Simulation summary

PBEsol on rescaled r2SCAN geometries run on Mo (#229), substrate-free layer, 2.28 nm thick, parallel to the (111) plane, 25-atomic-layer film with current flowing along [10-1] at 300 K (remark: not checked against measurements) finished: ballistic electrical conductance per unit width with a rigid -0.2 eV shift of the Fermi level = 16.9 G₀/nm, ballistic electrical conductance per unit width with a rigid -0.1 eV shift of the Fermi level = 16.1 G₀/nm, ballistic electrical conductance per unit width with a rigid +0.1 eV shift of the Fermi level = 14.6 G₀/nm, ballistic electrical conductance per unit width with a rigid +0.2 eV shift of the Fermi level = 16.0 G₀/nm
RPBE on rescaled r2SCAN geometries run on Al (#225), substrate-free layer, 2.3 nm thick, parallel to the (111) plane, 10-atomic-layer film with current flowing along [10-1] at 300 K (remark: not checked against measurements) finished: ballistic conductance normalised to width = 33.6 G₀/nm, ballistic conductance per unit cross-sectional area = 1.11 ×10¹⁵ S/m², ballistic conductance per unit area normalised by its bulk value = 0.769, fraction of bulk conductivity at the same constant scattering time = 0.645
PBEsol on rescaled r2SCAN geometries run on Ag (#225), substrate-free layer, 1.42 nm thick, parallel to the (111) plane, 6-atomic-layer film with current flowing along [10-1] at 300 K (remark: not checked against measurements) finished: ballistic electrical conductance per unit width with a rigid -0.2 eV shift of the Fermi level = 16.6 G₀/nm, ballistic electrical conductance per unit width with a rigid -0.1 eV shift of the Fermi level = 16.5 G₀/nm, ballistic electrical conductance per unit width with a rigid +0.1 eV shift of the Fermi level = 17.0 G₀/nm, ballistic electrical conductance per unit width with a rigid +0.2 eV shift of the Fermi level = 17.4 G₀/nm
PBEsol on rescaled r2SCAN geometries run on MoSi2 (#139), substrate-free layer, 1.13 nm thick, parallel to the (110) plane, slab of 5 atomic layers, ordered F adlayer (5.6 atoms/nm²) on the top surface, 300 K, transport along [1-1-1] (remark: not checked against measurements) finished: ballistic conductance normalised to width = 4.32 G₀/nm, ballistic conductance per unit cross-sectional area = 0.296 ×10¹⁵ S/m², ballistic conductance per unit area normalised by its bulk value = 1.90, fraction of bulk conductivity at the same constant scattering time = 1.13, G_bal/G_bal,clean along the same crystal direction = 0.866
PBEsol on rescaled r2SCAN geometries run on NiSi2 (#225), substrate-free layer, 2.87 nm thick, parallel to the (100) plane, 21 atomic layers thick, Si-terminated top and bottom, current in the [001] direction at 300 K (remark: not checked against measurements) finished: ballistic conductance normalised to width = 21.9 G₀/nm, ballistic conductance per unit cross-sectional area = 0.591 ×10¹⁵ S/m², ballistic conductance per unit area normalised by its bulk value = 1.07, fraction of bulk conductivity at the same constant scattering time = 0.988
PBEsol on rescaled r2SCAN geometries run on Cu (#225), substrate-free layer, 1.79 nm thick, parallel to the (100) plane, 10-atomic-layer film with current flowing along [001] at 300 K (remark: not checked against measurements) finished: ballistic conductance normalised to width = 25.1 G₀/nm, ballistic conductance per unit cross-sectional area = 1.09 ×10¹⁵ S/m², ballistic conductance per unit area normalised by its bulk value = 0.975, fraction of bulk conductivity at the same constant scattering time = 0.939
r²SCAN run on TiSi2 (#70), substrate-free layer, 0.5 nm thick, parallel to the (111) plane, 8-atomic-layer slab, Si termination on both sides, each truncated 0.28 Å above the underlying Si layer, current in the [1-10] direction at 300 K, axes chosen so that a < b < c (remark: not checked against measurements; partly reconstructed from the ideal cut) finished: ballistic electrical conductance per unit width with a rigid -0.2 eV shift of the Fermi level = 2.29 G₀/nm, ballistic electrical conductance per unit width with a rigid -0.1 eV shift of the Fermi level = 2.38 G₀/nm, ballistic electrical conductance per unit width with a rigid +0.1 eV shift of the Fermi level = 1.84 G₀/nm, ballistic electrical conductance per unit width with a rigid +0.2 eV shift of the Fermi level = 1.64 G₀/nm
r²SCAN run on CoSi (#198), substrate-free layer, 1.1 nm thick, parallel to the (100) plane, at 300 K, transport along the better-conducting in-plane <100> axis, 20 atomic layers thick, two Co/Si surfaces each cut 0.87 Å above the adjacent Co/Si layer (remark: not checked against measurements; magnetic here, unlike the bulk, perhaps spuriously; functionals differ widely on its moments) finished: ballistic electrical conductance per unit width with a rigid -0.2 eV shift of the Fermi level = 3.82 G₀/nm, ballistic electrical conductance per unit width with a rigid -0.1 eV shift of the Fermi level = 3.48 G₀/nm, ballistic electrical conductance per unit width with a rigid +0.1 eV shift of the Fermi level = 4.44 G₀/nm, ballistic electrical conductance per unit width with a rigid +0.2 eV shift of the Fermi level = 3.41 G₀/nm
PBEsol on rescaled r2SCAN geometries run on CuAl2 (#140), substrate-free layer, 1.87 nm thick, parallel to the (101) plane, slab of 30 atomic planes cleaved to leave Al 0.34 Å above the underlying Cu plane on each face, conduction along [010] at 300 K (remark: not checked against measurements) finished: ballistic conductance normalised to width = 14.9 G₀/nm, ballistic conductance per unit cross-sectional area = 0.617 ×10¹⁵ S/m², ballistic conductance per unit area normalised by its bulk value = 0.647, fraction of bulk conductivity at the same constant scattering time = 0.413
PBEsol + non-self-consistent spin-orbit coupling on rescaled r2SCAN geometries run on Rh (#225), substrate-free layer, 0.94 nm thick, parallel to the (110) plane, 7-atomic-layer film with current flowing along [1-10] at 300 K (remark: not checked against measurements; functionals differ widely on its moments) finished: ballistic conductance normalised to width = 20.5 G₀/nm, ballistic conductance per unit cross-sectional area = 1.70 ×10¹⁵ S/m², ballistic conductance per unit area normalised by its bulk value = 0.744, fraction of bulk conductivity at the same constant scattering time = 0.520
PBEsol on rescaled r2SCAN geometries run on CoSi2 (#225), substrate-free layer, 0.71 nm thick, parallel to the (100) plane, 5 atomic layers, Si-terminated on both sides, ordered H adlayer of 7.1 atoms/nm² on the top surface, T = 300 K, transport along [011] (remark: not checked against measurements) finished: ballistic conductance normalised to width = 6.77 G₀/nm, ballistic conductance per unit cross-sectional area = 0.741 ×10¹⁵ S/m², ballistic conductance per unit area normalised by its bulk value = 0.922, fraction of bulk conductivity at the same constant scattering time = 0.841, G_bal/G_bal,clean along the same crystal direction = 0.999
r²SCAN run on Al3Ti (I4/mmm), free-standing 0.64 nm thick (001) film, D022 structure, 3 atomic layers, both faces Al-terminated, 300 K, current along [010] (remark: not checked against measurements) finished: ballistic conductance normalised to width = 5.21 G₀/nm, ballistic conductance per unit cross-sectional area = 0.629 ×10¹⁵ S/m², ballistic conductance per unit area normalised by its bulk value = 1.14, fraction of bulk conductivity at the same constant scattering time = 1.07